Simulation summary

FeMn3Si4 (space group R3, no. 146), Fe_Si^{0} (next to 1 Fe, 6 Mn and 6 Si), simulation box of 32 atoms by DFT (PBEsol) (remark: doubtful) => average DOS within approximately ±0.4 eV of the Fermi level 0.865 states/eV per atom, spin polarisation of the electronic states near the Fermi level -17.23 %, net magnetic moment of the simulation cell (spin only) 7.518 Bohr magnetons, largest atomic spin magnetic moment 0.906 Bohr magnetons
Ti6CN2O3 (space group P-1, no. 2), V_Ti^{0} (next to 1 C, 2 N and 3 O), simulation box of 36 atoms by DFT-LDA => average DOS within approximately ±0.4 eV of the Fermi level 0.389 states/eV per atom
ScZn2As2 (space group P-3m1, no. 164) by HSE06 hybrid DFT => average DOS within approximately ±0.4 eV of the Fermi level 0.343 states/eV per atom
Zn6Mg6Ca (space group P6/mmm, no. 191), Pb_Mg (15-fold site), 1 out of 18 by DFT (PBEsol) => average DOS within approximately ±0.4 eV of the Fermi level 0.332 states/eV per atom